1. clean Si(001)-(2×1) surface, band of the umbrella of CH3 bonded to Ge (one mode per cell) at the reacting site after the step GeH3CH3(g) → GeH2CH3* + H* (at the two atoms of one dimer (bare Si and bare Si)), computational cell 2.4 nm² in area: rev-vdW-DF2 (remark: not checked against measurements; the product may have lower forms) integrated IR absorption intensity per cell, polarised along the surface normal 0.1 km/mol
2. β-Si3N4(0001) with 6.0 NH2 and 6.0 NH per nm², band of the Si-N stretch of NH2 bonded to Si (mixed with the motion of the slab's own bonds; one mode per cell) at the reacting site before the step N-H* + SiCl4 → N-SiCl3* + HCl, 1.5 nm² cell: DFT-PBEsol (remark: not checked against measurements; rough, from few k-points) infrared band strength per cell, summed over the two in-plane axes 160 km/mol
3. α-cristobalite SiO2(101) with 4.9 single silanols per nm², band of the bend of OH bonded to Si (mixed with the Si-O stretch of OH bonded to Si; the higher in wavenumber of 2 such; one mode per cell) at the reacting site before the step O-HfCl3* + NH3 → O-HfCl2(NH2)* + HCl (earlier: HfCl4 binds at O-H and loses Cl as HCl), 1.6 nm² cell: DFT-PBEsol (remark: not checked against measurements; rough, from few k-points) infrared band strength per cell, summed over the two in-plane axes 200 km/mol
4. clean Ru(0001) surface, band of the skeletal bend at Si bonded to three F and two Ru (mixed with the Ru-F stretch of F bonded to Ru and Si; the lower in wavenumber of 2 such; one mode per cell) at the reacting site before the step F* + SiF3* → SiF4 (earlier: SiF4 dissociates at its bond to F), computational cell 1.0 nm² in area: r2SCAN+rVV10 (remark: not checked against measurements) integrated IR absorption intensity per cell, polarised along the surface normal 0.0 km/mol
5. OH-terminated amorphous InGaZnO4 (6.9 OH nm⁻²), band of the Ga-O stretch of OH bonded to Ga (the lower in wavenumber of 2 such; one mode per cell) at the reacting site after the step O-H* + AlMe3 → O-AlMe2* + CH4, computational cell 1.2 nm² in area: rev-vdW-DF2 (remark: not checked against measurements; one small patch, and a learned potential made the glass; the product may have lower forms) integrated IR absorption intensity per cell, polarised along the surface normal 6.2 km/mol
6. clean Ir(111) surface, band of the antisymmetric C-H stretch of CH3 bonded to Ir (2 modes per cell) at the reacting site after the step Pt(MeCp)Me3 → Pt(MeCp)Me2* + Me*, computational cell 1.0 nm² in area: r2SCAN+rVV10 (remark: not checked against measurements; other bonds also changed, which the equation doesn't show; the product may have lower forms) integrated IR absorption intensity per cell, polarised along the surface normal 0.0 km/mol
7. clean Mo(110) surface, band of the C-C stretch of CH3 bonded to C (mixed with the bend of CH bonded to two C and two Mo; C-C stretch of C bonded to three C and Mo; one mode per cell) at the reacting site after the step Pt(MeCp)Me3 → Pt(MeCp)Me2* + Me*, computational cell 1.1 nm² in area: rev-vdW-DF2 (remark: not checked against measurements; other bonds also changed, which the equation doesn't show; the product may have lower forms) integrated IR absorption intensity per cell, polarised along the surface normal 0.3 km/mol
8. (-111) facet of monoclinic HfO2 hydroxylated to 2.3 terminal and 2.3 bridging OH sites per nm², band of the symmetric C-H stretch of CH3 bonded to C (mixed with the symmetric C-H stretch of CH2 bonded to two C; one mode per cell) at the reacting site after the step O-H* + Si(nPr)Cl3 → O-Si(nPr)Cl2* + HCl, computational cell 1.3 nm² in area: DFT-PBEsol (remark: not checked against measurements; the product may have lower forms; rough, from few k-points) infrared band strength per cell, summed over the two in-plane axes 7.9 km/mol
9. hydroxylated (0001) surface of hexagonal La2O3 with 10.0 OH groups per square nanometer, band of the bend of OH bonded to Hf and two La (the 4th highest in wavenumber of 4 such; one mode per cell) at the reacting site before the step O-HfCl3* + H2O → O-HfCl2(OH)* + HCl (earlier: HfCl4 binds at O-H and loses Cl as HCl), computational cell 1.2 nm² in area: r2SCAN+rVV10 (remark: not checked against measurements; one of several forms of this termination; less sure, as it couples to atoms that were held) integrated IR absorption intensity per cell, polarised along the surface normal 5.3 km/mol
10. clean W(110) surface, band of the Mo-C stretch of C bonded to Mo and O (mixed with the skeletal bend at C bonded to Mo and O; 2 modes per cell) at the reacting site after the step Mo(CO)6 → Mo(CO)5* + CO*, computational cell 1.1 nm² in area: DFT-PBEsol (remark: not checked against measurements; the product may have lower forms) integrated IR absorption intensity per cell, polarised along the surface normal 2.5 km/mol
11. NH2/NH3-terminated AlN(0001) (3:1 ratio, all surface Al atoms capped), band of the wag of NH2 bonded to Al (mixed with the rock of NH2 bonded to Al; Al-N stretch of NH2 bonded to Al; the highest in wavenumber of 4 such; one mode per cell), computational cell 1.0 nm² in area: DFT-PBEsol (remark: not checked against measurements; the slab has an unscreened polarization field; rough, from few k-points) infrared band strength per cell, summed over the two in-plane axes 0.0 km/mol
12. clean Au(111) surface, band of the antisymmetric N-C stretch of CH3 bonded to N (mixed with the rock of CH3 bonded to N; one mode per cell) at the reacting site after the step SiMe3(NMe2) → SiMe3* + NMe2*, computational cell 1.2 nm² in area: rev-vdW-DF2 (remark: not checked against measurements; the real surface's full reconstruction is left out; the product may have lower forms) integrated IR absorption intensity per cell, polarised along the surface normal 0.0 km/mol
13. H-terminated Ge(001)-(2×1), band of the wag of GeH2 bonded to two Ge (mixed with the twist of GeH2 bonded to two Ge; 2 modes per cell) at the reacting site before the step H* + H* → H2(g) (with both atoms from the first of two neighbouring top atoms that aren't dimerised (GeH-H and GeH-H); each site atom also has an outer H), computational cell 2.6 nm² in area: rev-vdW-DF2 (remark: not checked against measurements) integrated IR absorption intensity per cell, polarised along the surface normal 0.0 km/mol